DFT results

Within PBEsol on rescaled r2SCAN geometries, the Ge-C pair (Ge on Si's site and C off-centre on a vacant Ni site) in NiSi (Pnma) (MnP type structure, 96-site supercell) (remark: not checked against measurements; may include binding to the vacancy beside C) is found to have a maximum binding energy among the configurations examined (attraction positive) of 0.154 eV. The Mo-F pair (Mo on Ru's site and F off-centre on a vacant Ru site) in Ru (P63/mmc) (96-site supercell) was studied in DFT-r2SCAN (remark: this method missed its lab check on indium's pairs in Cu and Ag; may include binding to the vacancy beside F; the interaction reaches far, so further shells and periodic images may matter), where its maximum binding energy among the configurations examined (attraction positive) equals 0.458 eV.